La2Ni3 on Ga2AsP(001); DFT (r2SCAN); interface energy per unit area: -2.05 J m-2
Al₀.₁₂₅Ga₀.₈₇₅Sb/AlSb heterojunction, strained to Al₀.₃₇₅Ga₀.₆₂₅Sb (001); HSE06 + SOC; conduction-band offset (AlSb minus Al₀.₁₂₅Ga₀.₈₇₅Sb): 0.406 eV; valence-band offset (Al₀.₁₂₅Ga₀.₈₇₅Sb minus AlSb): 0.406 eV; calculated Eg(Al₀.₁₂₅Ga₀.₈₇₅Sb): 0.677 eV; calculated Eg(AlSb): 1.489 eV